At the r²SCAN level, B4 Mo3 Ti1 V2 in Amm2 shows a bulk modulus of 285 GPa. According to r²SCAN, As1 O1 Sm1 Zn1 in P4/nmm has a bulk modulus of 81 GPa. According to r²SCAN, Mg4 O5 V1 in C2/m has a bulk modulus of 172 GPa. At the r²SCAN level, Al2 Te6 Zn3 in C2 shows a bulk modulus of 40 GPa. According to PBEsol, ScNi2Al in Fm-3m has a bulk modulus of 145 GPa. At the r²SCAN level, Dy5 Se7 in C2/m shows a bulk modulus of 71 GPa. According to r²SCAN, Lu2Ge2O7 in C2/m has a bulk modulus of 142 GPa. At the r2SCAN+rVV10 level, Ag3 Cu1 In4 Te8 in P-4 shows a bulk modulus of 46 GPa. According to r²SCAN, Al1 C1 Mn3 in Pm-3m has a bulk modulus of 117 GPa. According to r2SCAN+rVV10, wurtzite InSb in P6₃mc has a bulk modulus of 46 GPa. Measurements on InSb (zincblende, F-43m) find a bulk modulus of 47 GPa. At the r2SCAN+rVV10 level, Al1 In3 N4 in Cm shows a bulk modulus of 157 GPa. At the r2SCAN+U level, Cu1 O6 Se2 Sr1 in C2/c shows a bulk modulus of 51 GPa. At the r²SCAN level, Li2ThCl6 in P-31m shows a bulk modulus of 28 GPa. According to r²SCAN, Ag2 Na1 Zn3 in P6/mmm has a bulk modulus of 67 GPa. According to r²SCAN, sillimanite (Al₂SiO₅) has a bulk modulus of 174 GPa. In the lab, it shows a bulk modulus of 166.4 GPa (sillimanite, single crystal, Reuss average from single-crystal constants, Brillouin scattering). At the r2SCAN+U level, cubic RbNiF₃ shows a bulk modulus of 85 GPa.